DFT results

crystal, case, functional, remark, cluster binding energy per atom vs. separated adatoms on the surface (positive = bound) [eV], dissociation energy for loss of one atom as an isolated adatom [eV]
cluster of 6 Al atoms on the bare monoclinic HfO2(-111) surface, "lowest form found, unreacted with the surface", rev-vdW-DF2, the same calculation in r2SCAN+rVV10 missed its lab check; rests on an intact structure that is metastable against reacting with the surface, 0.59, 1.05